the reaction Ru(Me-amd)2(CO)* → Ru(Me-amd)2* + CO* on Ru(10-15), Me-amd: N,N'-dimethylacetamidinate / RPBE//rev-vdW-DF2 (remark: an earlier saddle may be higher; the top lies below the separated reactants or products) / forward activation barrier from the adsorbed reactant: -0.11 eV
MoO$_2$Cl$_2$(a) → MoOCl$_2$(a) + O(a) on the Mo(110) surface with a preadsorbed oxygen density of 6.2 atoms/nm², supercell area of 1.12 nm² / RPBE//rev-vdW-DF2 (remark: the layer rearranges into a higher form than its reference, and a lower one may exist; an adsorbed state may be short-lived; it may split as it lands) / forward activation barrier from the adsorbed reactant: 0.55 eV